DFT results

Crystal	Symmetry	Theory	Result
Cs2PdI2Br2	Pmm2	r2SCAN+rVV10	Vzz at the I nucleus 59.7 ×10²¹ V/m²; electric field gradient asymmetry η at the iodine nucleus 0.17; I quadrupolar coupling magnitude 992 MHz; highest nuclear quadrupole resonance frequency of iodine 296 MHz; Vzz at the Br nucleus 33.5 ×10²¹ V/m²; electric field gradient asymmetry η at the bromine nucleus 0.22
monoclinic AuTeCl	P2₁/c, no. 14	r2SCAN+rVV10	Vzz at the Te nucleus -31.7 ×10²¹ V/m²; electric field gradient asymmetry η at the tellurium nucleus 0.41; Vzz at the Cl nucleus 18.2 ×10²¹ V/m²; electric field gradient asymmetry η at the chlorine nucleus 0.10; Cl quadrupolar coupling magnitude 35.9 MHz; highest nuclear quadrupole resonance frequency of chlorine 18.0 MHz
Sc8Ru2Sn	Imm2	r²SCAN	Vzz at the Ru nucleus 6.97 ×10²¹ V/m²; electric field gradient asymmetry η at the ruthenium nucleus 0.82; Ru quadrupolar coupling magnitude 77.5 MHz; highest nuclear quadrupole resonance frequency of ruthenium 21.1 MHz; Vzz at the Sn nucleus -3.55 ×10²¹ V/m²; electric field gradient asymmetry η at the tin nucleus 0.57
tetragonal K₂NaO(NO₂)	I4cm, no. 108	r²SCAN	Vzz at the K nucleus -6.13 ×10²¹ V/m²; electric field gradient asymmetry η at the potassium nucleus 0.30; K quadrupolar coupling magnitude 8.94 MHz; highest nuclear quadrupole resonance frequency of potassium 4.54 MHz; Vzz at the Na nucleus -5.16 ×10²¹ V/m²; electric field gradient asymmetry η at the sodium nucleus 0.00